Calculated properties

| Compound | Space group | Functional | Lowest optical phonon at the zone centre (negative if imaginary) [cm⁻¹] |
|---|---|---|---|
| Ta2Nb5 | #139 | PET-OMAD-S (machine-learned potential) | 38.69 |
| Sc2Cu2S2TeSe | #8 | HSE | 68.90 |